First-principles data

gaseous W(N2), name: (dinitrogen)tungsten | PBE0-D3(BJ)//ωB97X-D3(BJ) (remark: not checked against measurements; includes a large, rough spin-orbit shift; a ground state's spin is unsure) | vertical ionization energy: 6.86 eV | adiabatic ionization energy: 6.90 eV | vertical electron affinity: 0.68 eV
gaseous Rh(NH2)(OAc)2, name: bis(acetato)(amido)rhodium | PBE0-D3(BJ)//ωB97X-D3(BJ) (remark: not checked against measurements) | vertical ionization energy: 8.21 eV | adiabatic ionization energy: 7.68 eV | vertical electron affinity: 0.95 eV | adiabatic electron affinity (the anion is rearranged): 2.11 eV | anion vertical detachment energy (the anion is rearranged): 3.12 eV
gaseous Ge(SiH3)3, name: tris(silyl)germanium | B2GP-PLYP-D3(BJ)//ωB97X-D3(BJ) (remark: not checked against measurements) | vertical ionization energy: 7.61 eV | adiabatic ionization energy: 7.03 eV | vertical electron affinity: 1.57 eV | adiabatic electron affinity: 2.45 eV | anion vertical detachment energy: 3.38 eV
gaseous In(hmds), name: (bis(trimethylsilyl)amido)indium | PBE0-D3(BJ)//ωB97X-D3(BJ) (remark: not checked against measurements) | vertical ionization energy: 7.88 eV | adiabatic ionization energy: 7.41 eV | vertical electron affinity: 0.18 eV | adiabatic electron affinity: 0.41 eV | anion vertical detachment energy: 0.53 eV
gaseous CH, name: methylidyne | ωB97M-V//ωB97X-D3(BJ) (remark: not checked against measurements) | vertical ionization energy: 10.67 eV | vertical electron affinity: 1.22 eV | anion vertical detachment energy: 1.23 eV
gaseous SO2Br, name: bromodioxosulfur | r2SCAN-D4//ωB97X-D3(BJ) (remark: not checked against measurements) | vertical ionization energy: 10.73 eV | adiabatic ionization energy (the cation is rearranged): 10.07 eV | vertical electron affinity: 3.09 eV | adiabatic electron affinity: 3.96 eV | anion vertical detachment energy: 4.27 eV
gaseous ZrCpMe, name: (cyclopentadienyl)(methyl)zirconium | r2SCAN-D4//ωB97X-D3(BJ) (remark: not checked against measurements) | vertical ionization energy: 6.02 eV | adiabatic ionization energy: 5.77 eV | vertical electron affinity: 0.53 eV
gaseous BCl3, name: boron trichloride | PBE0-D3(BJ)//ωB97X-D3(BJ) | vertical ionization energy: 11.30 eV | adiabatic ionization energy: 11.23 eV
gaseous GaFI2, name: fluorodiiodogallium | B2GP-PLYP-D3(BJ)//ωB97X-D3(BJ) | vertical ionization energy: 10.00 eV
gaseous Cu(dmap), name: (1-dimethylamino-2-propoxo)copper | PBE0-D3(BJ)//ωB97X-D3(BJ) (remark: not checked against measurements; the double hybrid and the other functionals disagree) | vertical ionization energy: 7.04 eV
gaseous RuCl4, name: ruthenium tetrachloride | B2GP-PLYP-D3(BJ)//ωB97X-D3(BJ) (remark: not checked against measurements; a ground state's spin is unsure) | vertical ionization energy: 9.33 eV | adiabatic ionization energy: 9.34 eV | adiabatic electron affinity: 3.94 eV
gaseous SO2F, name: fluorodioxosulfur | r2SCAN-D4//ωB97X-D3(BJ) (remark: not checked against measurements) | vertical ionization energy: 11.85 eV | adiabatic ionization energy: 10.70 eV | vertical electron affinity: 2.66 eV | anion vertical detachment energy: 4.07 eV
gaseous NbCl5(NH3), name: amminepentachloroniobium | B2GP-PLYP-D3(BJ)//ωB97X-D3(BJ) (remark: not checked against measurements) | vertical ionization energy: 10.52 eV | adiabatic ionization energy: 9.66 eV | vertical electron affinity: 2.42 eV | adiabatic electron affinity: 2.77 eV | anion vertical detachment energy: 2.97 eV
gaseous SnCl4(NHMe2), name: tetrachloro(dimethylamine)tin | ωB97M-V//ωB97X-D3(BJ) (remark: not checked against measurements) | vertical ionization energy: 10.75 eV | adiabatic ionization energy (the cation is in loosely held pieces): 8.63 eV | vertical electron affinity: 0.77 eV | adiabatic electron affinity: 2.09 eV | anion vertical detachment energy: 3.14 eV
gaseous C6H5F, name: fluorobenzene | PBE0-D3(BJ)//ωB97X-D3(BJ) | vertical ionization energy: 9.23 eV | adiabatic ionization energy: 8.98 eV
gaseous GeCl2, name: germanium dichloride | B2GP-PLYP-D3(BJ)//ωB97X-D3(BJ) | vertical ionization energy: 10.43 eV